Simulation summary

| compound | theory | remark | Ir d-band center relative to EF, topmost layer [eV] | Zr d-band center relative to EF, topmost layer [eV] |
|---|---|---|---|---|
| Ir3Zr surface alloy on Ir(111), confined to the top layer | r²SCAN+rVV10 | the added element's arrangement is assumed | -2.16 | 1.12 |